[DD-r2SCAN] HfZrO4 [Pc], vacancy of O next to interstitial H, on the O site with 2 Hf + 2 Zr neighbours at a mean 2.19 Å, net spin 0 μB at charge -1 and 1 μB at charge -2, in a metastable form at charge -2 (remark: from an extrapolated curve; such values missed their lab check): Franck–Condon energy EFC in final charge state -2, from the ground-state geometry of initial charge state -1 = 0.75 eV, dimensionless Huang–Rhys coupling constant S for the defect relaxing in charge state -2 from its charge -1 geometry = 20